First-principles data

| Crystal | Case | Theory | Remark | Result |
|---|---|---|---|---|
| polar orthorhombic (Pca21) Hf0.5Zr0.5O2 with Ni on 9.38% of the cation sites and compensating vacancies on 4.69% of the O sites | stress-free, one quasi-random Zr15Hf14Ni3O61 cell | DFT (PBEsol) | the gap is narrow, which makes responses unsure | ⟨ε^S⟩, static relative permittivity 23.9; static relative permittivity ε_r along the long axis a at constant strain 20.6; low-frequency dielectric constant along [010], clamped cell 25.3; static relative permittivity ε_r along the polar c-axis at constant strain 25.8 |
| reaction of the F⁻ anion with the silicon nitride model compound Si(NH2)2F-NHSiH3 to break the Si–N bond under aqueous conditions | 2 further explicit waters, etchant at 1 mol/L, associative path | LC-ωPBE-D3(BJ)/SMD//B3LYP-D4 | this method missed its lab check; the change with temperature is unreliable; ωB97M-V's Si-N barriers are far below those from measured etch rates | log10 k (Eyring, per bond, k in s⁻¹, 80 °C, 1 M etchant) -0.2 |